According to a learned potential, on a structure that the potential relaxed and DFT didn't, BiCo2FeO6 in C2/m, no. 12 has a volume by a learned potential, on a structure that it relaxed and DFT didn't of 11.70 Å³ per atom, a formation energy by a learned potential, on a structure that it relaxed and DFT didn't of -1.301 eV per atom and an energy above rivals by a learned potential, on a structure that it relaxed and DFT didn't of 95 meV per atom.
According to a learned potential, on a structure that the potential relaxed and DFT didn't, Y3NiSn3Ge3 in Cmcm, no. 63 has a volume by a learned potential, on a structure that it relaxed and DFT didn't of 21.63 Å³ per atom, a formation energy by a learned potential, on a structure that it relaxed and DFT didn't of -0.688 eV per atom and an energy above rivals by a learned potential, on a structure that it relaxed and DFT didn't of 37 meV per atom.
At the a learned potential, on a structure that the potential relaxed and DFT didn't level, MgRuGe in Pnma, no. 62 shows a volume by a learned potential, on a structure that it relaxed and DFT didn't of 16.17 Å³ per atom, a formation energy by a learned potential, on a structure that it relaxed and DFT didn't of -0.305 eV per atom and an energy above rivals by a learned potential, on a structure that it relaxed and DFT didn't of 41 meV per atom.
According to a learned potential, on a structure that the potential relaxed and DFT didn't, Cs4CrF6 in C2/m, no. 12 has a volume by a learned potential, on a structure that it relaxed and DFT didn't of 24.52 Å³ per atom, a formation energy by a learned potential, on a structure that it relaxed and DFT didn't of -2.832 eV per atom and an energy above rivals by a learned potential, on a structure that it relaxed and DFT didn't of 67 meV per atom.
According to a learned potential, on a structure that the potential relaxed and DFT didn't, CsCu2H3 in C2 has a volume by a learned potential, on a structure that it relaxed and DFT didn't of 16.39 Å³ per atom, a formation energy by a learned potential, on a structure that it relaxed and DFT didn't of 0.004 eV per atom and an energy above rivals by a learned potential, on a structure that it relaxed and DFT didn't of 99 meV per atom.
According to a learned potential, on a structure that the potential relaxed and DFT didn't, MgTcGe2 in Cmcm has a volume by a learned potential, on a structure that it relaxed and DFT didn't of 16.34 Å³ per atom, a formation energy by a learned potential, on a structure that it relaxed and DFT didn't of -0.202 eV per atom and an energy above rivals by a learned potential, on a structure that it relaxed and DFT didn't of 93 meV per atom.
According to a learned potential, on a structure that the potential relaxed and DFT didn't, LiSrCrN3 in Cc, no. 9 has a volume by a learned potential, on a structure that it relaxed and DFT didn't of 12.88 Å³ per atom, a formation energy by a learned potential, on a structure that it relaxed and DFT didn't of -0.653 eV per atom and an energy above rivals by a learned potential, on a structure that it relaxed and DFT didn't of 102 meV per atom.
At the a learned potential, on a structure that the potential relaxed and DFT didn't level, Na2Zn2Ni3O9 in C2/m, no. 12 shows a volume by a learned potential, on a structure that it relaxed and DFT didn't of 10.47 Å³ per atom, a formation energy by a learned potential, on a structure that it relaxed and DFT didn't of -1.247 eV per atom and an energy above rivals by a learned potential, on a structure that it relaxed and DFT didn't of 94 meV per atom.
According to a learned potential, on a structure that the potential relaxed and DFT didn't, C20Sb3O2F5 in P1, no. 1 has a volume by a learned potential, on a structure that it relaxed and DFT didn't of 12.71 Å³ per atom, a formation energy by a learned potential, on a structure that it relaxed and DFT didn't of -0.667 eV per atom and an energy above rivals by a learned potential, on a structure that it relaxed and DFT didn't of 42 meV per atom.
At the a learned potential, on a structure that the potential relaxed and DFT didn't level, PrMn2As3O12 in P3 shows a volume by a learned potential, on a structure that it relaxed and DFT didn't of 11.00 Å³ per atom, a formation energy by a learned potential, on a structure that it relaxed and DFT didn't of -2.024 eV per atom and an energy above rivals by a learned potential, on a structure that it relaxed and DFT didn't of 36 meV per atom.
At the a learned potential, on a structure that the potential relaxed and DFT didn't level, Lu7Cr5O18 in P21/c, no. 14 shows a volume by a learned potential, on a structure that it relaxed and DFT didn't of 10.95 Å³ per atom, a formation energy by a learned potential, on a structure that it relaxed and DFT didn't of -3.302 eV per atom and an energy above rivals by a learned potential, on a structure that it relaxed and DFT didn't of 37 meV per atom.
According to a learned potential, on a structure that the potential relaxed and DFT didn't, Cu2TeS3 in Cm has a volume by a learned potential, on a structure that it relaxed and DFT didn't of 19.40 Å³ per atom, a formation energy by a learned potential, on a structure that it relaxed and DFT didn't of -0.157 eV per atom and an energy above rivals by a learned potential, on a structure that it relaxed and DFT didn't of 13 meV per atom.
At the a learned potential, on a structure that the potential relaxed and DFT didn't level, LiGdO2 in Pnma, no. 62 shows a volume by a learned potential, on a structure that it relaxed and DFT didn't of 11.38 Å³ per atom, a formation energy by a learned potential, on a structure that it relaxed and DFT didn't of -3.162 eV per atom and an energy above rivals by a learned potential, on a structure that it relaxed and DFT didn't of 3 meV per atom.
At the a learned potential, on a structure that the potential relaxed and DFT didn't level, TiZnSi in P4/nmm shows a volume by a learned potential, on a structure that it relaxed and DFT didn't of 14.65 Å³ per atom, a formation energy by a learned potential, on a structure that it relaxed and DFT didn't of -0.350 eV per atom and an energy above rivals by a learned potential, on a structure that it relaxed and DFT didn't of 122 meV per atom.
At the a learned potential, on a structure that the potential relaxed and DFT didn't level, SrZnSi2N4 in P-62c shows a volume by a learned potential, on a structure that it relaxed and DFT didn't of 13.22 Å³ per atom, a formation energy by a learned potential, on a structure that it relaxed and DFT didn't of -1.133 eV per atom and an energy above rivals by a learned potential, on a structure that it relaxed and DFT didn't of 20 meV per atom.
According to a learned potential, on a structure that the potential relaxed and DFT didn't, CsBr2F in Immm, no. 71 has a volume by a learned potential, on a structure that it relaxed and DFT didn't of 35.70 Å³ per atom, a formation energy by a learned potential, on a structure that it relaxed and DFT didn't of -1.382 eV per atom and an energy above rivals by a learned potential, on a structure that it relaxed and DFT didn't of 82 meV per atom.
According to a learned potential, on a structure that the potential relaxed and DFT didn't, Sc6Co7Ni16 in Fm-3m has a volume by a learned potential, on a structure that it relaxed and DFT didn't of 12.81 Å³ per atom, a formation energy by a learned potential, on a structure that it relaxed and DFT didn't of -0.291 eV per atom and an energy above rivals by a learned potential, on a structure that it relaxed and DFT didn't of 52 meV per atom.
According to a learned potential, on a structure that the potential relaxed and DFT didn't, hexasodium disilicate in P1, no. 1 has a volume by a learned potential, on a structure that it relaxed and DFT didn't of 13.29 Å³ per atom, a formation energy by a learned potential, on a structure that it relaxed and DFT didn't of -2.447 eV per atom and an energy above rivals by a learned potential, on a structure that it relaxed and DFT didn't of 52 meV per atom. Measurements on Na6Si2O7 (phase not stated) find a formation enthalpy of -3583 kJ/mol (298 K).
According to a learned potential, on a structure that the potential relaxed and DFT didn't, K5Ru8P9 in C2/m, no. 12 has a volume by a learned potential, on a structure that it relaxed and DFT didn't of 20.42 Å³ per atom, a formation energy by a learned potential, on a structure that it relaxed and DFT didn't of -0.552 eV per atom and an energy above rivals by a learned potential, on a structure that it relaxed and DFT didn't of 29 meV per atom.
According to a learned potential, on a structure that the potential relaxed and DFT didn't, La2CeO5 in R-3m, no. 166 has a volume by a learned potential, on a structure that it relaxed and DFT didn't of 15.00 Å³ per atom, a formation energy by a learned potential, on a structure that it relaxed and DFT didn't of -3.766 eV per atom and an energy above rivals by a learned potential, on a structure that it relaxed and DFT didn't of 9 meV per atom.
At the a learned potential, on a structure that the potential relaxed and DFT didn't level, Li2Ca5B2N6 in P2/m, no. 10 shows a volume by a learned potential, on a structure that it relaxed and DFT didn't of 13.54 Å³ per atom, a formation energy by a learned potential, on a structure that it relaxed and DFT didn't of -1.022 eV per atom and an energy above rivals by a learned potential, on a structure that it relaxed and DFT didn't of 61 meV per atom.
At the a learned potential, on a structure that the potential relaxed and DFT didn't level, Pt2SnSi in P21/m shows a volume by a learned potential, on a structure that it relaxed and DFT didn't of 17.11 Å³ per atom, a formation energy by a learned potential, on a structure that it relaxed and DFT didn't of -0.573 eV per atom and an energy above rivals by a learned potential, on a structure that it relaxed and DFT didn't of 52 meV per atom.
According to a learned potential, on a structure that the potential relaxed and DFT didn't, Li3GeVO5 in P21/m has a volume by a learned potential, on a structure that it relaxed and DFT didn't of 8.57 Å³ per atom, a formation energy by a learned potential, on a structure that it relaxed and DFT didn't of -2.313 eV per atom and an energy above rivals by a learned potential, on a structure that it relaxed and DFT didn't of 87 meV per atom.
According to a learned potential, on a structure that the potential relaxed and DFT didn't, GdGe3Te4 in Pm-3m, no. 221 has a volume by a learned potential, on a structure that it relaxed and DFT didn't of 27.80 Å³ per atom, a formation energy by a learned potential, on a structure that it relaxed and DFT didn't of -0.405 eV per atom and an energy above rivals by a learned potential, on a structure that it relaxed and DFT didn't of 153 meV per atom.